Calculated properties

derived from diffusion Monte Carlo on cohesion (with LDA's fixed nodes) and from the RPA on formation and cohesion (on r²SCAN's orbitals) gives SrP (strontium phosphide) in P-62m, no. 189 a cohesive-energy deficit in the random-phase approximation (RPA) of 0.01 eV/atom.
derived from diffusion Monte Carlo on cohesion (with LDA's fixed nodes) and from the RPA on formation and cohesion (on r²SCAN's orbitals) predicts that Ba8As5H in I-4, no. 82 has a cohesive-energy deficit in the random-phase approximation (RPA) of 0.07 eV/atom.
derived from diffusion Monte Carlo on cohesion (with LDA's fixed nodes) and from the RPA on formation and cohesion (on r²SCAN's orbitals) predicts that MgAl2SiN4 in Pmn2_1, no. 31 has a cohesive-energy deficit in the random-phase approximation (RPA) of 0.21 eV/atom.
derived from diffusion Monte Carlo on cohesion (with LDA's fixed nodes) and from the RPA on formation and cohesion (on r²SCAN's orbitals) gives antifluorite Na2Se a cohesive-energy deficit in the random-phase approximation (RPA) of 0.10 eV/atom.
derived from diffusion Monte Carlo on cohesion (with LDA's fixed nodes) and from the RPA on formation and cohesion (on r²SCAN's orbitals) gives Na6TeO6 in P2_1/c, no. 14 a cohesive-energy deficit in the random-phase approximation (RPA) of 0.06 eV/atom.
derived from diffusion Monte Carlo on cohesion (with LDA's fixed nodes) and from the RPA on formation and cohesion (on r²SCAN's orbitals) gives chalcopyrite-type BeSiP2 a cohesive-energy deficit in the random-phase approximation (RPA) of 0.10 eV/atom.
derived from diffusion Monte Carlo on cohesion (with LDA's fixed nodes) and from the RPA on formation and cohesion (on r²SCAN's orbitals) gives rhombohedral Al4C3 in R-3m, no. 166 a cohesive-energy deficit in the random-phase approximation (RPA) of 0.32 eV/atom.
derived from diffusion Monte Carlo on cohesion (with LDA's fixed nodes) and from the RPA on formation and cohesion (on r²SCAN's orbitals) gives NH4AlF4 in P4_2/mbc, no. 135 a cohesive-energy deficit in the random-phase approximation (RPA) of 0.19 eV/atom.
derived from diffusion Monte Carlo on cohesion (with LDA's fixed nodes) and from the RPA on formation and cohesion (on r²SCAN's orbitals) gives NaSbI4 in P2/c, no. 13 a cohesive-energy deficit in the random-phase approximation (RPA) of 0.14 eV/atom.
derived from diffusion Monte Carlo on cohesion (with LDA's fixed nodes) and from the RPA on formation and cohesion (on r²SCAN's orbitals) predicts that chalcopyrite NaPN2 in I-42d has a cohesive-energy deficit in the random-phase approximation (RPA) of 0.16 eV/atom.
derived from diffusion Monte Carlo on cohesion (with LDA's fixed nodes) and from the RPA on formation and cohesion (on r²SCAN's orbitals) predicts that SiTe in Cmc21 has a cohesive-energy deficit in the random-phase approximation (RPA) of 0.19 eV/atom.
derived from diffusion Monte Carlo on cohesion (with LDA's fixed nodes) and from the RPA on formation and cohesion (on r²SCAN's orbitals) gives CaC2 (calcium carbide) in I4/mmm, no. 139 a cohesive-energy deficit in the random-phase approximation (RPA) of 0.40 eV/atom.
derived from diffusion Monte Carlo on cohesion (with LDA's fixed nodes) and from the RPA on formation and cohesion (on r²SCAN's orbitals) predicts that LiCl·H2O in Cmcm has a cohesive-energy deficit in the random-phase approximation (RPA) of 0.21 eV/atom.
derived from diffusion Monte Carlo on cohesion (with LDA's fixed nodes) and from the RPA on formation and cohesion (on r²SCAN's orbitals) predicts that BaMg2P2 (barium magnesium phosphide) in P-3m1, no. 164 has a cohesive-energy deficit in the random-phase approximation (RPA) of 0.08 eV/atom.
derived from diffusion Monte Carlo on cohesion (with LDA's fixed nodes) and from the RPA on formation and cohesion (on r²SCAN's orbitals) gives Al2SiTe in I-42d, no. 122 a cohesive-energy deficit in the random-phase approximation (RPA) of 0.20 eV/atom.
derived from diffusion Monte Carlo on cohesion (with LDA's fixed nodes) and from the RPA on formation and cohesion (on r²SCAN's orbitals) gives Be2Si2AsP3 in C2, no. 5 a cohesive-energy deficit in the random-phase approximation (RPA) of 0.11 eV/atom.
derived from diffusion Monte Carlo on cohesion (with LDA's fixed nodes) and from the RPA on formation and cohesion (on r²SCAN's orbitals) predicts that Ca3SiBr2 in C2/m, no. 12 has a cohesive-energy deficit in the random-phase approximation (RPA) of 0.24 eV/atom.
derived from diffusion Monte Carlo on cohesion (with LDA's fixed nodes) and from the RPA on formation and cohesion (on r²SCAN's orbitals) predicts that BaMgF4 (barium magnesium fluoride) in C2/c, no. 15 has a cohesive-energy deficit in the random-phase approximation (RPA) of 0.16 eV/atom.
derived from diffusion Monte Carlo on cohesion (with LDA's fixed nodes) and from the RPA on formation and cohesion (on r²SCAN's orbitals) predicts that cubic BaF2 in Fm-3m has a cohesive-energy deficit in the random-phase approximation (RPA) of 0.20 eV/atom.
derived from diffusion Monte Carlo on cohesion (with LDA's fixed nodes) and from the RPA on formation and cohesion (on r²SCAN's orbitals) predicts that Sr(SH)I in P6_3mc, no. 186 has a cohesive-energy deficit in the random-phase approximation (RPA) of 0.19 eV/atom.
derived from diffusion Monte Carlo on cohesion (with LDA's fixed nodes) and from the RPA on formation and cohesion (on r²SCAN's orbitals) predicts that LiSiBO4 in I-4, no. 82 has a cohesive-energy deficit in the random-phase approximation (RPA) of 0.30 eV/atom.
derived from diffusion Monte Carlo on cohesion (with LDA's fixed nodes) and from the RPA on formation and cohesion (on r²SCAN's orbitals) predicts that anti-Ruddlesden-Popper Sr4P2O has a cohesive-energy deficit in the random-phase approximation (RPA) of 0.11 eV/atom.
derived from diffusion Monte Carlo on cohesion (with LDA's fixed nodes) and from the RPA on formation and cohesion (on r²SCAN's orbitals) gives P4N4F8 in P21/c a cohesive-energy deficit in the random-phase approximation (RPA) of 0.23 eV/atom.
derived from diffusion Monte Carlo on cohesion (with LDA's fixed nodes) and from the RPA on formation and cohesion (on r²SCAN's orbitals) predicts that NaAl(CO3)(OH)2 in Imma, no. 74 has a cohesive-energy deficit in the random-phase approximation (RPA) of 0.25 eV/atom.